Simulation summary

crystal; space group; case; method; result
Ba2 Fe1 O6 Sr1; I4/m, #87; chlorine incorporated on the oxygen sublattice (site 1 of 2), substitution level 1/24; PBEsol; "DOS within ~0.4 eV of E_F 0.471 states/eV per atom; electron spin polarization in an energy window around E_F -38.93 %; net spin magnetization integrated over the cell 15 μB; largest atomic spin magnetic moment 2.252 μB"
WGaSe4; C2/m; -; r²SCAN; B_0 57 GPa
CaLaZnIn; F-43m; Ga substituting for In, 1 in 8; r²SCAN; "lattice parameter a 7.619 Å; average distance from the dopant site to its 8 nearest neighbors 3.220 Å; change in cell volume per atom -1.082 %"
Ir1 Mo1; P4/mmm, #123; -; LDA (VWN); "DOS within ~0.2 eV of E_F 0.536 states/eV per atom; average Fermi velocity 7.146 10⁵ m/s"